Calculated properties

Sn2Ba3Sb4 in C2/c by r2SCAN+rVV10 shifted to the HSE06 gap → zero-frequency electronic refractive index 3.45, clamped-ion dielectric permittivity ε(∞) 11.9, RI at 589 nm 3.71, optical birefringence (λ → ∞) 0.303, optical anisotropy Δn (589 nm) 0.883, photon energy hν at the 1 per micron onset of direct absorption 1.09 eV
BiInO3 in Pnma by r2SCAN shifted to the HSE06 gap with spin–orbit coupling → zero-frequency electronic refractive index 2.37, clamped-ion dielectric permittivity ε(∞) 5.61, RI at 589 nm 2.49, optical birefringence (λ → ∞) 0.056, optical anisotropy Δn (589 nm) 0.060, Abbe no. 15
BaSe2 in I41/amd by r2SCAN+rVV10 shifted to the HSE06 gap → zero-frequency electronic refractive index 2.45, clamped-ion dielectric permittivity ε(∞) 6.00, RI at 589 nm 2.83, optical birefringence (λ → ∞) 0.556, optical anisotropy Δn (589 nm) 0.600, photon energy hν at the 1 per micron onset of direct absorption 2.11 eV
EuNaBO3 in C2/m by r2SCAN shifted to the HSE06 gap → zero-frequency electronic refractive index 1.78, clamped-ion dielectric permittivity ε(∞) 3.18, RI at 589 nm 1.85, optical birefringence (λ → ∞) 0.056, optical anisotropy Δn (589 nm) 0.105, photon energy hν at the 1 per micron onset of direct absorption 2.49 eV
TcCdO4Br in C2/m by r2SCAN shifted to the HSE06 gap → zero-frequency electronic refractive index 1.96, clamped-ion dielectric permittivity ε(∞) 3.84, RI at 589 nm 2.04, optical birefringence (λ → ∞) 0.058, optical anisotropy Δn (589 nm) 0.065, Abbe no. 14
MoO3 in Pnma by r2SCAN shifted to the HSE06 gap → zero-frequency electronic refractive index 2.33, clamped-ion dielectric permittivity ε(∞) 5.43, RI at 589 nm 2.45, optical birefringence (λ → ∞) 0.220, optical anisotropy Δn (589 nm) 0.282, Abbe no. 14 [expt.: refractive index 2.3, electronic permittivity 5.7]
Rb3Sr2PuO6 in C2/m by r2SCAN shifted to the HSE06 gap → zero-frequency electronic refractive index 1.81, clamped-ion dielectric permittivity ε(∞) 3.28, RI at 589 nm 1.84, optical birefringence (λ → ∞) 0.042, optical anisotropy Δn (589 nm) 0.047, Abbe no. 35
CaAl2Si3O10·3H2O in Cc by r2SCAN shifted to the HSE06 gap → zero-frequency electronic refractive index 1.50, clamped-ion dielectric permittivity ε(∞) 2.26, RI at 589 nm 1.51, optical birefringence (λ → ∞) 0.015, optical anisotropy Δn (589 nm) 0.016, Abbe no. 80 [expt.: refractive index 1.519 (scolecite, single crystal, at 589 nm), size of the birefringence 0.007 (scolecite, mean value)]
Ba2Ag5CmS6 in C2/m by r2SCAN shifted to the HSE06 gap → zero-frequency electronic refractive index 2.52, clamped-ion dielectric permittivity ε(∞) 6.36, RI at 589 nm 2.72, optical birefringence (λ → ∞) 0.088, optical anisotropy Δn (589 nm) 0.098, photon energy hν at the 1 per micron onset of direct absorption 2.52 eV
KMo2P4O14 in P-1 by r2SCAN+U shifted to the HSE06 gap → zero-frequency electronic refractive index 1.78, clamped-ion dielectric permittivity ε(∞) 3.16, RI at 589 nm 1.75, optical birefringence (λ → ∞) 0.089, optical anisotropy Δn (589 nm) 0.073, photon energy hν at the 1 per micron onset of direct absorption 1.47 eV
KRb5F6 in C2/m by r2SCAN shifted to the HSE06 gap → zero-frequency electronic refractive index 1.43, clamped-ion dielectric permittivity ε(∞) 2.04, RI at 589 nm 1.43, optical birefringence (λ → ∞) 0.000, optical anisotropy Δn (589 nm) 0.000, Abbe no. 94
AgC3O4N in Pbca by r2SCAN shifted to the HSE06 gap → zero-frequency electronic refractive index 2.10, clamped-ion dielectric permittivity ε(∞) 4.42, RI at 589 nm 2.28, optical birefringence (λ → ∞) 0.508, optical anisotropy Δn (589 nm) 0.651, photon energy hν at the 1 per micron onset of direct absorption 2.58 eV
NbCoSr3O7 in Cm by r2SCAN+U shifted to the HSE06 gap → zero-frequency electronic refractive index 2.14, clamped-ion dielectric permittivity ε(∞) 4.58, RI at 589 nm 2.28, optical birefringence (λ → ∞) 0.062, optical anisotropy Δn (589 nm) 0.139, photon energy hν at the 1 per micron onset of direct absorption 2.42 eV
C6H22CuN4O8 in P-1 by r2SCAN+rVV10 shifted to the HSE06 gap → zero-frequency electronic refractive index 1.57, clamped-ion dielectric permittivity ε(∞) 2.47, RI at 589 nm 1.58, optical birefringence (λ → ∞) 0.104, optical anisotropy Δn (589 nm) 0.109, Abbe no. 70
orthorhombic MoCs2O4 by r2SCAN shifted to the HSE06 gap → zero-frequency electronic refractive index 1.75, clamped-ion dielectric permittivity ε(∞) 3.07, RI at 589 nm 1.78, optical birefringence (λ → ∞) 0.012, optical anisotropy Δn (589 nm) 0.013, Abbe no. 38
RuPS in P21 by r2SCAN shifted to the HSE06 gap → zero-frequency electronic refractive index 3.70, clamped-ion dielectric permittivity ε(∞) 13.7, RI at 589 nm 4.47, optical birefringence (λ → ∞) 0.096, optical anisotropy Δn (589 nm) 0.483, photon energy hν at the 1 per micron onset of direct absorption 2.17 eV
PtCs2H4 in P42/mnm by r2SCAN shifted to the HSE06 gap → zero-frequency electronic refractive index 1.76, clamped-ion dielectric permittivity ε(∞) 3.10, RI at 589 nm 1.81, optical birefringence (λ → ∞) 0.010, optical anisotropy Δn (589 nm) 0.003, Abbe no. 20
AgCd2AlTe4 in I-42m by r2SCAN+rVV10 shifted to the HSE06 gap → zero-frequency electronic refractive index 2.70, clamped-ion dielectric permittivity ε(∞) 7.27, RI at 589 nm 3.07, optical birefringence (λ → ∞) 0.012, optical anisotropy Δn (589 nm) 0.020, photon energy hν at the 1 per micron onset of direct absorption 1.93 eV
Rb3Ho2ErTe6 in C2/m by r2SCAN+rVV10 shifted to the HSE06 gap → zero-frequency electronic refractive index 2.46, clamped-ion dielectric permittivity ε(∞) 6.08, RI at 589 nm 2.73, optical birefringence (λ → ∞) 0.146, optical anisotropy Δn (589 nm) 0.257, photon energy hν at the 1 per micron onset of direct absorption 2.96 eV
La2AuInTe5 in Cmc21 by r2SCAN+rVV10 shifted to the HSE06 gap → zero-frequency electronic refractive index 3.51, clamped-ion dielectric permittivity ε(∞) 12.3, RI at 589 nm 4.15, optical birefringence (λ → ∞) 0.158, optical anisotropy Δn (589 nm) 0.246, photon energy hν at the 1 per micron onset of direct absorption 0.97 eV
PtCaP2O7 in Imma by r2SCAN shifted to the HSE06 gap → zero-frequency electronic refractive index 1.85, clamped-ion dielectric permittivity ε(∞) 3.44, RI at 589 nm 1.90, optical birefringence (λ → ∞) 0.156, optical anisotropy Δn (589 nm) 0.215, photon energy hν at the 1 per micron onset of direct absorption 4.17 eV
Cd2Na2PoO6 in C2/m by r2SCAN shifted to the HSE06 gap → zero-frequency electronic refractive index 1.93, clamped-ion dielectric permittivity ε(∞) 3.74, RI at 589 nm 2.01, optical birefringence (λ → ∞) 0.094, optical anisotropy Δn (589 nm) 0.102, photon energy hν at the 1 per micron onset of direct absorption 2.93 eV
CrNaCs2F6 in R-3m by r2SCAN+U shifted to the HSE06 gap → zero-frequency electronic refractive index 1.51, clamped-ion dielectric permittivity ε(∞) 2.29, RI at 589 nm 1.52, optical birefringence (λ → ∞) 0.001, optical anisotropy Δn (589 nm) 0.001, Abbe no. 82
WInMg2O6 in P1 by r2SCAN+U shifted to the HSE06 gap → zero-frequency electronic refractive index 2.12, clamped-ion dielectric permittivity ε(∞) 4.49, RI at 589 nm 2.13, optical birefringence (λ → ∞) 0.053, optical anisotropy Δn (589 nm) 0.197, photon energy hν at the 1 per micron onset of direct absorption 1.70 eV